Calculated properties

one argon atom on suspended monolayer 1H-WSe₂ with a single top-side selenium vacancy / r²SCAN+rVV10 (remark: r2SCAN+rVV10 missed its lab check on the few such cases measured; bonds of the sheet break open; new bonds form within the sheet; an electronic state is unsure) / maximum energy along the penetration path relative to the in-pore well 6.31 eV
Mo (No. 229), ordered substitutional alloy with Fe occupying 1/16 of the Mo sites, Mo₁₅Fe cell in Pm-3m, no net charge, uniaxial-stress tension in [100], other stress components zero / r2SCAN / min. Mo-Mo distance at max. stress (neighbors defined at zero strain) 2.77 Å / length of the longest original Mo–Mo bond at the stress maximum 3.54 Å / shortest Mo–Fe bond length at peak stress among bonds present in the unstrained crystal 2.77 Å / longest Mo-Fe distance at maximum stress among pairs that are neighbours in the undeformed lattice 3.53 Å
zinc-blende GaAs (F-43m), B on Ga's site next to a vacancy of As, net spin 0 μB at charge +3 and 1 μB at charge +2 / HSE06 (remark: one charge is never the lowest (negative U); such energies were too low in their lab check) / vertical emission energy for radiative capture of an electron by the defect in charge state +3 0.81 eV / vertical optical ionization energy, hole to the valence band, initial charge state +3 0.53 eV
atomic N adsorbed on Si/Ti-terminated Ti5Si3(0001) / rev-vdW-DF2 (remark: the program warned about an electronic state; an adsorbed atom has sunk below the surface) / Bader charge on the adsorbate (net) -1.76 e / work function change upon adsorption at one adsorbate per 1.44 nm² 0.03 eV
polar Pca2₁ ZrO₂ with cation-site fractions of 6.25% Sc and 3.12% W, zero stress, one Zr₂₉Sc₂WO₆₄ special quasirandom structure (SQS) / r²SCAN+rVV10 / ECN(Sc) 6.5 / average bond length l_av of Sc 2.152 Å / ECN(Zr) 6.7 / average bond length l_av of Zr 2.144 Å / ECN(W) 6.2 / average bond length l_av of W 1.963 Å
reaction HfI4(g) + 3/2 (CH3)3CNH2(g) → HfN(s) + CH3C(CH2)CH3(g) + 1/2 CH3C(CH3)NH(g) + 1/2 CH3I(g) + 7/2 HI(g) / RPBE//rev-vdW-DF2 (remark: this method missed its lab check, putting depositions too far uphill) / ΔE_elec of reaction 3.64 eV / reaction free energy at 200 °C with each gas at 1 bar 1.06 eV / reaction free energy at 300 °C with each gas at 1 bar 0.65 eV / reaction free energy at 400 °C with each gas at 1 bar 0.23 eV
the reaction 1/3 AlH3(N(CH3)3)(g) + 1/3 [CuI]3(g) → Cu(s) + 1/3 AlI3(g) + 1/3 N(CH3)3(g) + 1/2 H2(g) / r²SCAN+rVV10//rev-vdW-DF2 (remark: this method missed its lab check, putting depositions too far uphill) / ΔE_elec of reaction -0.92 eV / reaction free energy at 200 °C with each gas at 1 bar -1.17 eV / reaction free energy at 300 °C with each gas at 1 bar -1.21 eV / reaction free energy at 400 °C with each gas at 1 bar -1.26 eV
cobalt interstitial in amorphous AlN, -1 charge state, Fermi level at the middle of the gap, averaged over supercells using the most stable site in each / PBEsol on r²SCAN geometries (remark: not checked against measurements; a learned potential made the glass; this method may prefer other sites) / E_sol vs. bulk Co 2.60 eV / E_sol (ref. free Co atom) -3.22 eV
HBr on the bare nickel (100) surface, non-dissociative adsorption, θ = 1.04 nm⁻² / r²SCAN+rVV10 (remark: at best metastable, as a reacted form is lower in r2SCAN+rVV10) / Bader charge on the adsorbate (net, positive for electron loss) 0.06 e / Φ(with adsorbate) − Φ(without adsorbate) -0.56 eV / magnitude of the net Hirshfeld spin moment on the adsorbate 0.00 μ_B
Mg-substituted rocksalt SrO (2 Mg_Sr per 16-f.u. cell), monoclinic Cm, one special quasirandom structure, stress-free, pseudocubic axes a ≤ b ≤ c / r²SCAN+rVV10 (remark: this method missed its lab check) / polar soft-mode frequency ω_SM along a 58 cm⁻¹ / soft-mode frequency along the b axis 231 cm⁻¹ / soft TO mode frequency for E ∥ c 231 cm⁻¹ / soft-mode fraction of the ionic dielectric constant along a 0.55 / soft-mode share of the b-axis lattice permittivity 0.14 / soft-mode dielectric strength normalised to the sum over all polar phonons (E ∥ c) 0.14
Ir(111) with 0.25 ML of O in fcc hollows, (2×2), band of the bend of OH bonded to two Ir (the higher in wavenumber of 2 such; one mode per cell) at the reacting site after the step Ru(EtCp)2 → C14H17Ru* + H* (Ru(EtCp)2 dissociates at a C-H bond of an ethyl's CH3), in-plane cell area of 1.0 nm² / r²SCAN+rVV10 (remark: not checked against measurements; the product may have lower forms) / infrared band strength per cell for out-of-plane polarisation 1.4 km/mol
TaN (No. 187), V_Ta–S complex / RPBE on rescaled r²SCAN geometries (remark: not checked against measurements; the small cell strains the interstitial, raising its energy) / base-10 logarithm of the number of vacancies per host atom needed to bind half of the sulfur atoms at 100 °C -50.2 / base-10 logarithm of the number of vacancies per host atom needed to bind half of the sulfur atoms at 400 °C -28.3 / base-10 logarithm of the number of vacancies per host atom needed to bind half of the sulfur atoms at 800 °C -18.1
cubic diamond (C), substitutional Os dopant (Os_C), charge +1, spin 1/2, about D2d symmetry, nucleus: Os with 12 C at 1.83 to 2.59 Å, part of the defect and with the most spin / DD-PBE0 on HSE06 geometries (remark: transition-metal guests' couplings missed their lab check; the orbital term is left out, and may be large; the isotropic part lacks core polarization) / ¹⁸⁹Os hyperfine anisotropy (A_∥ − A_iso)/2 75.8 MHz
bilayer of GaSe-type Ga2SSe (Se-Ga-Ga-S from the bottom) on PtSe2 in AbC BccB stacking, stacking written from the bottom layer up, anion sites capitalized, lattice mismatch fully accommodated by strain / rev-vdW-DF2 with spin-orbit coupling (remark: not checked against measurements) / valence band maximum with respect to the top-side vacuum level, at 0.24 of the Γ→K distance -5.717 eV / layer-resolved VBM weight (layer 1, numbered bottom to top) 72 % / layer-resolved VBM weight (layer 2, numbered bottom to top) 28 % / CB minimum w.r.t. the vacuum above the top surface (k at 0.44 of Γ→M) -4.643 eV / layer 1 contribution to the CBM (layers counted from the bottom) 94 % / layer 2 contribution to the CBM (layers counted from the bottom) 6 %
first TS on the Zr–O cleavage pathway for attack of HF together with H₃O⁺ on the ZrO₂ model cluster Zr(OH)₃-OZr(OH)₃ in water, 3 further explicit waters, etchant at 1 mol/L, its parts already together, a path on which the metal first binds the new group; at this point: Zr-F forms / ωB97M-V/SMD//B3LYP-D4 / Wiberg index of the scissile Zr–O bond to the leaving group 0.85
bare β-Si3N4(0001), band of the N-C stretch of CH2 bonded to C and N (the 4th highest in wavenumber of 4 such; one mode per cell) at the reacting site after the step Hf(NEtMe)4 → Hf(NEtMe)3* + NEtMe*, 1.5 nm² cell / r²SCAN+rVV10 (remark: the product may have lower forms) / average bond length for the stretching mode 1.509 Å / longitudinal Cartesian force constant between the bonded atoms 13.2 eV/Å² / assigned motion's contribution to the vibrational band 45 %
S substituting for Si at the coincidence interface of tetragonal MoSi₂(110) with N-terminated TiN(111), one solute atom per 0.71 nm², with TiN strained 0.9% and 0.6% to fit a 4:9 surface-cell match at 0.1° rotation / PBEsol (remark: not checked against measurements; an idealized interface, with no sites tried inside the TiN) / impurity segregation energy at the most favourable site with respect to a substitutional lattice site in bulk MoSi₂ (negative = exothermic) -1.42 eV
adsorbed SiH₂I on CoSi(100) (mixed Co/Si termination, CO precoverage 3.4 nm⁻²), in-plane cell area 1.17 nm² / rev-vdW-DF2 / shortest Si–Co bond length between adsorbate and surface 2.23 Å / shortest Si(adsorbate)–Si(surface) bond length 2.68 Å / shortest H–Co bond length between adsorbate and surface 1.58 Å / shortest I–Co bond length between adsorbate and surface 2.63 Å / shortest I–Si bond length between adsorbate and surface 3.06 Å / max. Si-H bond length (adsorbate) 1.75 Å
ScF3(100) at its fivefold site, ligand transfer F* + AlCl(CH3)2 → Cl* + AlF(CH3)2, which hands Cl to a top Sc atom (originally bonded to 5 F; already with 1 Cl in place of as many F), 1.62 nm² cell / r²SCAN+rVV10 (remark: this method missed its lab check on barriers; a higher saddle may lie on the way; a lower path may exist; other bonds change too; the saddle covers only part of the step; the saddle may be that of another motion) / barrier height measured from the adsorbed state 0.98 eV / TS energy relative to separated reactants -1.26 eV / reverse barrier from the adsorbed products 0.49 eV
low-cristobalite SiO₂(101) (single-silanol coverage: 4.9 nm⁻²), band of the Ru-O stretch of O bonded to C and Ru (mixed with the skeletal bend at Ru bonded to four O; one mode per cell) at the reacting site after the step O-Ru(C5H5)* + HCOOH → O-Ru(O2CH)* + CpH (earlier: RuCp2 binds at O-H and loses Cp as CpH), in-plane cell area of 1.6 nm² / rev-vdW-DF2 (remark: such values missed their lab check in r2SCAN+rVV10; the product may have lower forms; less sure, as it couples to atoms that were held) / harmonic frequency 397 cm⁻¹
HfZrO₄ (No. 65), substitutional Cd impurity at the Zr site (Cd_Zr) / DD-RSH-CAM / (-1/-2) thermodynamic transition level above the valence band edge 1.65 eV / (-1/-2) thermodynamic transition level below the conduction band edge 4.87 eV
a Si dangling bond (backed by one Ge, one O and one Si) near the interface of HfO2/SiO2 on Si0.5Ge0.5(001) strained to Si, 0.4 Å into the Si0.5Ge0.5 from interface 4, the lower (001) face of Si0.5Ge0.5 against SiO2, total charge +1, reaction: Si-H → bare Si + H in a nearby bond / r2SCAN (remark: one path at one site in one model; only H's modes are counted; the same calculation in HSE06 missed its lab check) / forward-barrier shift from zero-point motion with hydrogen -0.068 eV / zero-point energy correction to the forward activation energy, with deuterium -0.048 eV / zero-point contribution to the barrier of the back reaction with hydrogen -0.047 eV / ZPE(transition state) − ZPE(final state) for deuterium -0.033 eV / zero-point vibrational energy (ZPVE) correction to the energy of reaction, with H -0.021 eV / zero-point energy contribution to ΔE of reaction, with deuterium -0.015 eV
the aqueous equilibrium [TaO(OH)4(H2O)]⁻ + C2H6O2 ⇌ [Ta(C2H4O2)(OH)4]⁻ + 2 H2O, ligand, in any protonation state: ethylene glycol / r²SCAN-D4/SMD//B3LYP-D4 with 12 explicit outer waters (remark: not checked against measurements, and ωB97M-V/SMD's mean absolute error on binding constants is 2.5 log units) / log K value for the reaction at 25 °C 5.9
amorphous Ga-Zn oxide (Ga:Zn = 2:1), Ga atom (bonded to 4 O; 2.94 Å from the defect) at interstitial H (charge -1; as a hydroxyl; nearest metals Ga at 2.4 Å, Zn at 2.5 Å, Zn at 2.6 Å, Zn at 2.6 Å and Ga at 2.7 Å) / r2SCAN (remark: such values missed their lab check; a learned potential made the glass; metals trap two of the electrons; includes a lasting rearrangement of the glass) / C_Q(⁷¹Ga) 15.3 MHz / asymmetry parameter of the nuclear quadrupole interaction 0.76
Pt(CH₂)(CH₃)(CO)₂* fragmentation step giving Pt(CH₃)(CO)₂* + CH₂* on an Pt(111) slab / RPBE//rev-vdW-DF2 (remark: this method puts whole depositions too far uphill; a bond is so stretched that an adsorbate may be little more than its pieces; a ligand is bound by another atom than usual) / reaction energy at infinite separation of the adsorbed species 0.16 eV
hydrogenated a-Si containing 10 atomic percent hydrogen (represented by H₁₂Si₁₀₈), one Kr atom, static structure, most stable location in one simulation box, center-to-nearest-atom distance in undisturbed glass: 2.83 Å, shortest contact: Kr···Si 3.01 Å / r²SCAN+rVV10 (remark: a learned potential made the glass) / rigid-host harmonic ω_max of the guest 150 cm⁻¹ / 2nd highest harmonic normal-mode frequency of the gas species with the glass network fixed 110 cm⁻¹ / 3rd highest harmonic normal-mode frequency of the gas species with the glass network fixed 50 cm⁻¹
unfunctionalized (101̄0) face of ZnO in the wurtzite structure, F atom (bonded to 2 Zn of the surface) of reacted ClF3 (split into ClF2 (on O and Zn) and F (on Zn)), coverage 0.75 × 10¹⁴ cm⁻² / PBEsol ΔSCF on r²SCAN+rVV10 geometries (remark: its lab check passed, but had no case like this; other products may be lower) / E_B(F 1s) (adsorbate-free surface E_vac = 0, calibrated to one experimental line) 688.87 eV
alpha-Al₂O₃ (No. 167), Ir interstitial (Irᵢ), charge +2, spin 1/2, about Ci symmetry, nucleus: O with 4 Al at 1.90 to 2.15 Å and 1 Ir at 2.03 Å, 2.03 Å from the atom with the most spin, mean of 4 alike / r²SCAN on HSE06 geometries / ¹⁷O C_Q -4.06 MHz / net unpaired spin inside the atomic Voronoi polyhedron 0.004 electrons
monoclinic ZrO₂ (No. 14), F–Ca complex (F_O–Ca_Zr), charge 0, spin 1/2, on the O site with 3 Zr at a mean 2.09 Å, about C1 symmetry, nucleus: O with 1 O at 2.13 Å and 4 Zr at 2.22 to 2.35 Å, 2.13 Å from the atom with the most spin / HSE06 (remark: this charge is never the stable one) / ¹⁷O HFC principal value A_ii (lowest in magnitude) -9.55 MHz / principal component of A(¹⁷O) with the second-largest magnitude -10.2 MHz / ¹⁷O principal hyperfine coupling constant (largest in magnitude) -185 MHz / core-polarization contribution to the ¹⁷O isotropic hyperfine coupling constant 50.1 MHz
uncovered Re(0001) surface, reaction H2O → OH* + H* (dissociative adsorption), A = 1.05 nm² per surface cell / r²SCAN+rVV10 / d(H–O) at the TS (bond cleaved) 1.38 Å / lower bound on the imaginary frequency of the transition state 1292 cm⁻¹
hydrolysis of the Si–N linkage of the Si(NH₂)₂-NH moiety in a ring-shaped silicon nitride model cluster, Si(NH₂)₂NH(SiH₂NH)₃, in water with H₃O⁺ acting as the acid, 3 additional explicit water molecules, 1 M etchant, associative mechanism / ωB97M-V/SMD//B3LYP-D4 (remark: this method missed its lab check) / Gibbs free energy of the third intermediate (adduct) relative to the separated reactants at 25 °C -38.4 kJ/mol / Gibbs free energy of the fourth intermediate (adduct) relative to the separated reactants at 25 °C -38.5 kJ/mol / TS4 Gibbs energy ΔG referenced to the separate reactants at 25 °C (Si–N bond rupture) -27.6 kJ/mol / ΔG of the product complex vs. separated reactants (25 °C) -102.7 kJ/mol
amorphous InGaO_x (In/Ga = 3/1), O atom (bonded to 3 In at 2.08 to 2.12 Å), quenched, defect-free, sample ID 5 / HSE06 on r²SCAN geometries (remark: such values missed their lab check; a learned potential made the glass) / C_Q(¹⁷O) 4.20 MHz